First-principles data

Q: What does HSE06 give for Bi_Sb in Cd2CsNaSb2 [P-3m1, #164] (substitution level 1/8)?
A: The density of electronic states g(E) within roughly 0.4 eV on either side of the Fermi level is 0.042 states/eV per atom.

Task: estimate the TASK result for Cu_Ni[0] (next to 4 Co and 8 Ni) in CoCuNi6 [P4/mmm, #123] (32 atoms/cell).
Answer: density of electronic states g(E) within roughly 0.4 eV on either side of the Fermi level 1.018 states/eV per atom, electron spin polarization in an energy window around EF -74.54 %, total spin magnetic moment of the cell 23.37 Bohr magnetons and maximum local spin moment 2.098 Bohr magnetons